When electrons in anti-bixbyite Zn3N2 is calculated with HSE06 + SOC, the Seebeck coefficient at 600 K (doping 1e+18 per cm³) is -292 μV/K and the Seebeck coefficient at 600 K (doping 1e+19 per cm³) is -124 μV/K.

We ran r²SCAN on Al2Sn(BO3)2F2 (I4_1/amd, No. 141) and found that its strongest Raman line is 112 cm-1, its strongest Raman line percent of area is 29, its strongest Raman line efficiency is 36 ×10⁻⁹ per cm per sr, its total Raman efficiency is 120 ×10⁻⁹ per cm per sr and its mean electronic permittivity is 2.44.

We ran r2SCAN + SOC on holes in CuInTeS (I2_12_12_1, No. 24) (remark: The undoped crystal's own electrons and holes change the coefficient by 10 μV/K or more up to 10¹⁸ per cm³ at 300 K, up to 10¹⁹ at 600 K and up to 10²⁰ at 900 K, and the second set's often at heavier doping and lower temperature too. Those values, of which some even have their sign reversed, hang on the gap, and on giving electrons and holes the same relaxation time. r2SCAN usually makes a gap too narrow. HSE06 gives these bands a gap of 0.71 eV) and found that its highest power factor over relaxation time (300 K) is 11 ×10¹⁰ W/(m K² s), its highest power factor over relaxation time (600 K) is 34 ×10¹⁰ W/(m K² s) and its highest power factor over relaxation time (900 K) is 53 ×10¹⁰ W/(m K² s).

We ran r²SCAN on HgBeS2 (Pna2_1, No. 33) (600 K) and found that its median free path (heat carriers) is 13 nm, its median speed (heat carriers) is 1.9 km/s and its median lifetime (heat carriers) is 7.6 ps.

When AgHg2BS4 (Pmn2_1, No. 31) is calculated with HSE06, the electronic permittivity is 7.12, the refractive index is 2.67, the birefringence is 0.131, the reflectance below the gap is 0.207 and the electronic polarisability is 26.7 Å³ per formula unit.

We ran r2SCAN+U on NiCoRhO4 (P4_122, No. 91) and found that its calculated whole band gap of the insulating spin is 2.24 eV.

We ran r²SCAN on MgZnSeS (P3m1) and found that its rms displacement at 298 K (S, c) is 0.103 Å and its rms displacement at 298 K (S, perpendicular to c) is 0.104 Å.

We ran r2SCAN+U on MgFeCrO4 (Imma, No. 74) (300 K) and found that its lattice thermal conductivity (a) is 31 W/(m K), its lattice thermal conductivity (b) is 34 W/(m K) and its lattice thermal conductivity (c) is 32 W/(m K).